Calculated properties

Formula & Symmetry & Case & Method & Result \\
\hline
monoclinic AlGa2N4Y & Pm & +0.8% [100] uniaxial strain & PBEsol & longest distance from N to its first shell of neighbours 2.283 Å; mean transverse strain -0.231 % \\
monoclinic GeN2OSi & Cm & -0.5% [100] uniaxial strain & PBE & longest distance from N to its first shell of neighbours 1.852 Å; mean transverse strain 0.083 % \\
orthorhombic AlInN4Sc2 & Imma & 3 GPa & PBEsol & longest distance from N to its first shell of neighbours 2.307 Å; change in volume -1.358 % \\
orthorhombic N3Nb2Zr & Immm & +2.4% (100) biaxial strain & PBE & longest distance from N to its first shell of neighbours 2.319 Å; strain normal to the (100) plane -1.560 % \\
monoclinic N3Ti2Zr & C2/m & -2.4% (010) biaxial strain & r2SCAN & longest distance from N to its first shell of neighbours 2.240 Å; strain normal to the (010) plane 1.713 % \\
monoclinic Ge2N4Si & P21/m & +3% (001) biaxial strain & LDA & longest distance from N to its first shell of neighbours 1.865 Å; strain normal to the (001) plane -2.361 % \\
monoclinic Ge3N8Si3 & C2 & +2.25% (010) biaxial strain & PBE & longest distance from N to its first shell of neighbours 1.908 Å; strain normal to the (010) plane -2.343 % \\
monoclinic Al2B3N2P3 & Cm & +1.5% [010] uniaxial strain & LDA & longest distance from N to its first shell of neighbours 1.917 Å; mean transverse strain -0.264 % \\
monoclinic N2O3Ti3 & Cm & +1% (010) biaxial strain & r2SCAN & longest distance from N to its first shell of neighbours 2.153 Å; strain normal to the (010) plane -0.809 % \\
orthorhombic InN5Sc3Y & Imm2 & 5 GPa & r2SCAN & longest distance from N to its first shell of neighbours 2.371 Å; change in volume -2.416 % \\
AlB2N3 & C2/m & at 1.5 GPa & r2SCAN+rVV10 & longest distance from N to its first shell of neighbours 1.507 Å; change in volume -3.668 % \\
Si2N2O & Cmc21 & -1.2% uniaxial strain along [010] & PBE & longest distance from N to its first shell of neighbours 1.737 Å; mean transverse strain 0.180 % \\
orthorhombic HfN2Ti3 & Amm2 & +0.5% [010] uniaxial strain & PBEsol & longest distance from N to its first shell of neighbours 2.191 Å; mean transverse strain -0.094 % \\
Al5NP4 & Imm2 & -1.6% uniaxial strain along [010] & PBE & longest distance from N to its first shell of neighbours 2.118 Å; mean transverse strain 0.451 % \\
orthorhombic HfMo2N4Zr & Pmm2 & +1% (001) biaxial strain & r2SCAN & longest distance from N to its first shell of neighbours 2.264 Å; strain normal to the (001) plane -0.634 % \\
orthorhombic HfNTi & Cmmm & -3% (100) biaxial strain & PBEsol & longest distance from N to its first shell of neighbours 2.144 Å; strain normal to the (100) plane 1.722 % \\
TaW3C2N2 & Pmm2 & - & PBEsol & longest distance from N to its first shell of neighbours 2.221 Å \\
monoclinic Ge2N8SiSn3 & Pm & +0.75% (100) biaxial strain & r2SCAN & longest distance from N to its first shell of neighbours 2.089 Å; strain normal to the (100) plane -0.705 % \\
orthorhombic InN3Sc2 & Immm & -2.4% (001) biaxial strain & PBEsol & longest distance from N to its first shell of neighbours 2.326 Å; strain normal to the (001) plane 1.531 % \\
orthorhombic N2TaV & Amm2 & +1.6% (001) biaxial strain & r2SCAN & longest distance from N to its first shell of neighbours 2.226 Å; strain normal to the (001) plane -0.845 % \\
monoclinic N3NbTa5 & Cm & -2% (001) biaxial strain & r2SCAN & longest distance from N to its first shell of neighbours 2.160 Å; strain normal to the (001) plane 1.800 % \\
monoclinic La8N4S3Se3 & Pm & -2.25% (001) biaxial strain & PBEsol & longest distance from N to its first shell of neighbours 2.417 Å; strain normal to the (001) plane 1.878 % \\
monoclinic HfN2Nb & Cm & +2% (001) biaxial strain & r2SCAN & longest distance from N to its first shell of neighbours 2.379 Å; strain normal to the (001) plane -1.373 % \\
orthorhombic N4NbTi2V & Pmmm & -2% (001) biaxial strain & r2SCAN & longest distance from N to its first shell of neighbours 2.180 Å; strain normal to the (001) plane 1.621 % \\
orthorhombic Hf3N2Zr & Amm2 & -1.5% (100) biaxial strain & PBE & longest distance from N to its first shell of neighbours 2.277 Å; strain normal to the (100) plane 0.834 % \\
monoclinic GaN3ScY & Cm & +1.5% (001) biaxial strain & PBEsol & longest distance from N to its first shell of neighbours 2.444 Å; strain normal to the (001) plane -1.146 % \\
monoclinic N7Nb2Ta2V3 & C2/m & +2.4% (001) biaxial strain & r2SCAN & longest distance from N to its first shell of neighbours 2.430 Å; strain normal to the (001) plane -2.466 % \\
monoclinic InN4ScY2 & P2/m & -0.8% (001) biaxial strain & PBEsol & longest distance from N to its first shell of neighbours 2.416 Å; strain normal to the (001) plane 0.425 % \\
orthorhombic Hf3N8Nb5 & Fmm2 & -1.5% (001) biaxial strain & PBEsol & longest distance from N to its first shell of neighbours 2.228 Å; strain normal to the (001) plane 1.002 % \\
monoclinic Ge5N8Si & Pm & -2% (100) biaxial strain & PBEsol & longest distance from N to its first shell of neighbours 1.862 Å; strain normal to the (100) plane 1.687 % \\
monoclinic GeN8Si5 & Pm & -1.2% [001] uniaxial strain & PBEsol & longest distance from N to its first shell of neighbours 1.833 Å; mean transverse strain 0.341 % \\
orthorhombic AlBIn6N2P6 & Imm2 & - & PBE & longest distance from N to its first shell of neighbours 2.257 Å \\